DFT results

| Crystal | Symmetry | Case | Method | Result |
|---|---|---|---|---|
| L12 Fe3Ga | Pm-3m | Pt substituting for Fe, 4.17% Pt | GGA-PBEsol | density of states N(E) averaged over approximately EF ± 0.4 eV 0.681 states/eV per atom; near-EF spin polarization -25.77 %; net spin magnetic moment per cell 53.53 μB; largest local magnetic moment (spin contribution) 2.427 μB |
| TaN | P-62m | - | r²SCAN | density of states N(E) averaged over approximately EF ± 0.4 eV 0.097 states/eV per atom |
| Pd7Au3Zn2 | Fmmm | - | GGA-PBEsol | density of states N(E) averaged over approximately EF ± 0.4 eV 0.722 states/eV per atom |
| BiPt2Se3 | R-3m, No. 166 | - | GAM | density of states N(E) averaged over approximately EF ± 0.4 eV 0.468 states/eV per atom |
| Rh7Y | Fm-3m, No. 225 | v_Rh (q = 0) (next to 12 Rh), 32-atom cell | DFT-LDA | density of states N(E) averaged over approximately EF ± 0.4 eV 1.089 states/eV per atom |
| RuMoV | P4/nmm, No. 129 | Cr_V, 1 in 8 | HSE03 | density of states N(E) averaged over approximately EF ± 0.4 eV 0.583 states/eV per atom |
| TiAl3-type InPd3 | - | Al_In, 1 in 8 | r²SCAN | density of states N(E) averaged over approximately EF ± 0.4 eV 0.481 states/eV per atom |
| CsCl-type TlLa | - | v_La (q = 0), 32-atom cell | r²SCAN+SOC | density of states N(E) averaged over approximately EF ± 0.4 eV 0.801 states/eV per atom |
| In2Y6CO | Fm-3m, No. 225 | C_i (q = 0), 30-atom cell | r²SCAN | density of states N(E) averaged over approximately EF ± 0.4 eV 0.389 states/eV per atom |
| CoRe2O8 | P-3m1 | - | rev-vdW-DF2 | density of states N(E) averaged over approximately EF ± 0.4 eV 0.318 states/eV per atom; near-EF spin polarization -99.17 %; largest local magnetic moment (spin contribution) 2.558 μB |
| Hf4S3Se3Te2 | P3m1, No. 156 | v_Hf (q = 0) (site 3 of 4), 36-atom cell | DFT-LDA | density of states N(E) averaged over approximately EF ± 0.4 eV 0.140 states/eV per atom |
| Pt7Sc | Fm-3m, No. 225 | Ni_Pt (next to 10 Pt and 2 Sc), 1 in 28 | r²SCAN | density of states N(E) averaged over approximately EF ± 0.4 eV 0.926 states/eV per atom |